DFT results

r²SCAN predicts that ZrSeTe in I2_12_12_1, #24 (+1% uniaxial strain along [010], other dimensions held) has a median energy of the optical transitions of 3.835 eV. PBEsol gives AlGaIn2N4 in Amm2, #38 (-1% uniaxial strain along [100]) a median energy of the optical transitions of 5.792 eV, an energy relative to the unstrained cell of 0.907 meV/atom and a uniaxial stress, positive in tension of -2.149 GPa. GAM gives AgBC4N4 in P-43m, #215 (+0.8% biaxial strain in the (001) plane) a median energy of the optical transitions of 7.745 eV, an energy relative to the unstrained cell of -0.024 meV/atom and a mean in-plane stress, positive in tension of 0.055 GPa. r²SCAN gives SrCaTe4 in P4/nbm a median energy of the optical transitions of 3.734 eV. r²SCAN gives SnK2Cl4I2 in I4/mmm, #139 (on the lattice of Rb2SnCl4I2) a median energy of the optical transitions of 8.091 eV. PBEsol predicts that YLuZn2P2O2 in P2/m has a median energy of the optical transitions of 4.559 eV. PBEsol gives Cd3GeO4 in P1, #1 (on the lattice of Hg3GeO4) a median energy of the optical transitions of 4.369 eV. r²SCAN gives TlNa2Cl5 in I4mm, #107 a median energy of the optical transitions of 8.907 eV. r²SCAN predicts that alpha-PbO2-type SnO2 (-1.2% uniaxial strain along [001]) has a median energy of the optical transitions of 9.714 eV, an energy relative to the unstrained cell of 1.434 meV/atom and a uniaxial stress, positive in tension of -2.924 GPa. LAK gives Al2SiO5 in Pnnm (at 16 GPa) a median energy of the optical transitions of 15.13 eV. HSE06+BSE gives hexagonal BaF2 (at 4 GPa) a median energy of the optical transitions of 11.99 eV. PBEsol gives In2AlGaS4 in P1 (on the lattice of In2AlGaSe4) a median energy of the optical transitions of 3.934 eV. r2SCAN-L gives HgCdBe6Se8 in F-43m, #216 (on the lattice of Be6CdHgS8) a median energy of the optical transitions of 6.508 eV. TASK predicts that NbAg3Se3Te in R3m, #160 has a median energy of the optical transitions of 5.011 eV. N12 gives NaHSe in P4/nmm, #129 a median energy of the optical transitions of 6.288 eV. r2SCAN+rVV10 predicts that Sb2STe2 in P2/m, #10 (+1% uniaxial strain along [010]) has a median energy of the optical transitions of 1.828 eV, an energy relative to the unstrained cell of 0.561 meV/atom and a uniaxial stress, positive in tension of 0.615 GPa.